Simulation summary

crystal	space group	theory	result
ZnFe2GeN4	I-4	DFT (r2SCAN)	energy of formation -0.19 eV/atom
L10 NiCo	-	DFT (r2SCAN)	bulk modulus 224 GPa